We ran rev-vdW-DF2//r2SCAN+rVV10 on AlMe2Cl adsorbed on GaAs(100)-(2×2), ending in As dimers with one H each (molecularly adsorbed at 0.78 per nm²) (remark: not checked against measurements) and found that its adsorption energy (against half a free [AlMe2Cl]2 molecule) is -0.33 eV.
We ran PBEsol on r2SCAN geometries on Se_Te at the ISF on the (111) plane in zinc telluride (F4̄3m) (in the q = 0 charge state) (remark: not checked against measurements) and found that its segregation energy (on the site nearest the fault plane, negative if bound) is 0.011 eV and its segregation energy (on the lowest site near the fault, negative if bound) is 0.005 eV.
We ran RPBE ΔSCF on r2SCAN+rVV10 geometries on a Cl atom (bonded to 3 Ru of the surface) of the adsorbed product of the step WCl5 → WCl4* + Cl* on pristine ruthenium (0001) substrate (at a coverage of 0.99/nm²) (remark: its lab check passed, but had no case like this; the product may have lower forms) and found that its core-level Cl 2p3/2 binding energy (from the Fermi level, calibrated to one measured line) is 198.91 eV.
When the reaction Mg(C5H5)2(g) + H* → MgC5H5* + C5H6(g) (exchange with a surface group; the molecule's C atom bonds to the surface group's H atom, and the rest of the molecule stays on the surface) at a surface Ga atom on H-precovered Al₀.₂₅Ga₀.₇₅N(0001) (0.75 ML H coverage, 1.04 nm² surface cell) is calculated with HSE06-D3(BJ)//r2SCAN+rVV10 (remark: not checked against measurements; a higher saddle may lie on the way; a lower path may exist; one random arrangement of the alloy; other bonds change too), the overall barrier (largest rise from any state to a later one, desorption included) is 1.73 eV.
We ran r2SCAN on r2SCAN+rVV10 geometries on the reaction Si-CH3 + HBr → Si-Br + CH4 of one molecule with one Si-CH3 bond in amorphous Si₃₆N₂₂C₂₈H₅₄ (SiCN:H, [H] = 39 at.%) (one site picked for a low-lying TS, d(Si–C) = 1.87 Å, attacked Si bound to 1 N + 3 C, leaving C to 3 H + 1 Si, ∠Si–C–X = 111°, 111°, 112°) (remark: barely checked against measurements; the glass is a bond-switching model; probably about 0.2 eV too low, to judge by coupled cluster on molecules; the highest of 2 saddles; a higher saddle may lie on the way) and found that its transition-state energy (relative to the free gas and the empty glass) is 0.74 eV and its activation barrier (from the molecule's lowest state beside the bond) is 0.69 eV.
When an In atom (bonded to 6 O; 3.39 Å from the defect) at interstitial H (charge -1; as H on metal; nearest metals In at 1.8 Å, In at 1.9 Å, Zn at 2.6 Å, Ga at 2.8 Å and In at 3.4 Å) in amorphous InGaZnO4 of low density (5.24 g/cm³) is calculated with DFT-r2SCAN (remark: not checked against measurements; a learned potential made the glass; usually not the lowest form at this charge; includes a lasting rearrangement of the glass; without the cell's charged background, about 0.2 eV higher per unit of positive charge; with the core hole its sign may differ), the initial-state In 1s binding-energy shift (relative to its element's mean in the defect-free film) is -0.31 eV and the initial-state In 1s binding-energy shift (relative to the same atom without the defect) is 0.08 eV.
We ran B2GP-PLYP-D3(BJ)//ωB97X-D3(BJ) on the gas-phase dissociative electron attachment e⁻ + ZrCl(OEt) → Zr(OEt)⁻ + Cl (remark: not checked against measurements; a ground state's spin is unsure; spin-contaminated) and found that its thermochemical threshold energy at 0 K is 4.97 eV.
We ran r2SCAN+rVV10//rev-vdW-DF2 on surface-bound CH₃ on the (111) facet of rhodium (surface cell area 1.01 nm²) (remark: the slab's lower magnetic state isn't used) and found that its mean adsorption energy per adsorbate (negative if bound) (1.0 per nm²) is -2.13 eV, its mean adsorption energy per adsorbate (negative if bound) (3.0 per nm²) is -2.09 eV, its mean adsorption energy per adsorbate (negative if bound) (6.0 per nm²) is -2.02 eV, its mean adsorption energy per adsorbate (negative if bound) (7.0 per nm²) is -2.01 eV, its mean adsorption energy per adsorbate (negative if bound) (7.9 per nm²) is -1.99 eV and its mean adsorption energy per adsorbate (negative if bound) (8.9 per nm²) is -1.89 eV.